DFT results

When a shorted capacitor of tetragonal (P4mm) PbZr0.5Ti0.5O3 (001) between Ni(001) electrodes (16 cation planes thick, ending in (Zr,Ti)O2 below and PbO above, ordered alloy, fcc Ni strained to fit the film, single domain) is calculated with r²SCAN+rVV10 (remark: not checked against measurements; an interface reacted), the energy difference between the two polarisation directions (upward minus downward) is -0.57 J m⁻².
When a shorted capacitor of polar (Pca21) ZrO2 (001) between Ti-ended TiN(111) electrodes (8 cation planes thick, rock-salt TiN strained to fit the film, abrupt single-domain model, polarization counted from cubic fluorite, with 1/2 F added for each outermost cation at its top interface) is calculated with PBEsol on r²SCAN+rVV10 geometries (remark: not checked against measurements), the energy difference between the two polarisation directions (upward minus downward) is -0.10 J m⁻².
When a shorted capacitor of wurtzite AlN (0001) between Ti-ended TiN(111) electrodes (8 cation planes thick, rock-salt TiN strained to fit the film, abrupt single-domain model, with 1/3 N removed for each outermost cation at its top interface) is calculated with spin-polarized r²SCAN+rVV10 on geometries relaxed without spin (remark: not checked against measurements), the energy difference between the two polarisation directions (upward minus downward) is 0.10 J m⁻².
We ran PBEsol with a finer k-mesh on r²SCAN+rVV10 geometries on the TiN/Al0.67Sc0.33N/TiN stack in short circuit ((0001)-oriented wurtzite film, Ti-terminated (111) electrodes) (8 cation planes thick, ordered alloy with zigzag chains of the rarer cation, rock-salt TiN strained to fit the film, abrupt single-domain model, with W in place of the metal of the electrode's first plane at its top interface) (remark: not checked against measurements; the electrode is strained by up to 5.6%; an electrode reconstructed) and found that its energy difference between the two polarisation directions (upward minus downward) is -0.97 J m⁻².
When a short-circuited Mo(110)/HfO2(001)/Mo(110) capacitor with a polar Pca2_1 film (8 cation planes thick, bcc Mo strained to fit the film, abrupt single-domain model, polarization counted from cubic fluorite, with 1 O added for each outermost cation at its top interface) is calculated with LDA on r²SCAN+rVV10 geometries (remark: not checked against measurements; an energy is sensitive to the k-mesh), the energy difference between the two polarisation directions (upward minus downward) is -0.35 J m⁻².
We ran PBEsol with a finer k-mesh on r²SCAN+rVV10 geometries on a shorted capacitor of wurtzite Al0.67Sc0.33N (0001) between Mo(110) electrodes (8 cation planes thick, ordered alloy with zigzag chains of the rarer cation, bcc Mo strained to fit the film, single domain, with 1/3 O added for each outermost cation at its top interface) (remark: not checked against measurements; an interface reacted) and found that its energy difference between the two polarisation directions (upward minus downward) is -0.61 J m⁻².
We ran PBEsol on r²SCAN+rVV10 geometries on ferroelectric orthorhombic (Pca2_1) Hf0.5Zr0.5O2(111) sandwiched between short-circuited Pt(111) electrodes (6 cation planes thick, ordered alloy, fcc Pt strained to fit the film, abrupt single-domain model, polarization counted from cubic fluorite, with W in place of all the outermost cations and 1 O added for each outermost cation at its top interface) (remark: not checked against measurements; an electrode reconstructed) and found that its energy difference between the two polarisation directions (upward minus downward) is 0.07 J m⁻².
When the Pt(111)/w-Al0.67Sc0.33N(0001)/Pt(111) capacitor in short circuit (8 cation planes thick, ordered alloy with zigzag chains of the rarer cation, fcc Pt strained to fit the film, abrupt single-domain model, with Mo in place of the metal of the electrode's first plane at its top interface) is calculated with PBEsol with a finer k-mesh on r²SCAN+rVV10 geometries (remark: not checked against measurements; an electrode reconstructed), the energy difference between the two polarisation directions (upward minus downward) is 2.39 J m⁻².
When a wurtzite Al0.67Sc0.33N (0001) film on a Mo(110) bottom contact and under an Al(111) top contact, electrodes shorted (8 cation planes thick, ordered alloy with zigzag chains of the rarer cation, bcc Mo and fcc Al strained to fit the film, abrupt single-domain model) is calculated with PBEsol with a finer k-mesh on r²SCAN+rVV10 geometries (remark: not checked against measurements; an electrode reconstructed), the energy difference between the two polarisation directions (upward minus downward) is 0.11 J m⁻².
We ran spin-polarized r²SCAN+rVV10 on geometries relaxed without spin on a shorted capacitor of polar (Pca21) Hf0.5Zr0.5O2 (001) on Ti-ended TiN(111) and under Ta-ended TaN(111) (8 cation planes thick, ordered alloy, rock-salt TiN and rock-salt TaN strained to fit the film, abrupt single-domain model, polarization counted from cubic fluorite) (remark: not checked against measurements; an electrode reconstructed) and found that its energy difference between the two polarisation directions (upward minus downward) is -0.46 J m⁻².
We ran PBEsol on r²SCAN+rVV10 geometries on a shorted capacitor of polar (Pca21) Hf0.5Zr0.5O2 (001) between Ti-ended TiN(111) electrodes (8 cation planes thick, ordered alloy, rock-salt TiN strained to fit the film, abrupt single-domain model, polarization counted from cubic fluorite, with W in place of all the outermost cations and 1 O added for each outermost cation at its top interface) (remark: not checked against measurements) and found that its energy difference between the two polarisation directions (upward minus downward) is -1.20 J m⁻².
We ran PBEsol with a finer k-mesh on r²SCAN+rVV10 geometries on a tetragonal P4mm PbTiO3(001) ferroelectric capacitor with Rh(001) electrodes under short-circuit boundary conditions (N = 16 cation planes, terminations TiO2 (bottom) and PbO (top), Rh electrodes, fcc, in-plane lattice set by the film, sharp interfaces, single domain) (remark: not checked against measurements) and found that its energy difference between the two polarisation directions (upward minus downward) is -0.72 J m⁻².